Simulation summary

formula  system  theory  remark  result
a 3-atom Ta cluster on bare ZrN(100)  lowest form found, unreacted with the surface  PBEsol  the same calculation in r2SCAN+rVV10 missed its lab check  per-atom dissociation energy of the supported cluster into isolated adatoms 1.35 eV; E_detach (one atom to an isolated adatom) 1.68 eV; energy per atom above the bulk-metal reference 2.30 eV; Eb = (E_slab + n E_atom − E_cluster/slab)/n 6.64 eV
SiH4 adsorbed on the silicon-terminated (112) face of tetragonal MoSi2 already covered with 4.8 chlorine atoms per square nanometer  1.24 nm² cell  r2SCAN+rVV10//rev-vdW-DF2  the same calculation in rev-vdW-DF2 missed its lab check on clean surfaces  Ead (negative = bound) -0.22 eV; change in adsorbate binding energy from the clean surface (positive = weakened, negative = strengthened) 0.00 eV